Calculated properties

Task: estimate the PBE result for the (10-11) surface of PdNi4 (R-3m) (4.5 Å film).
Answer: surface energy σ 1.95 J/m^2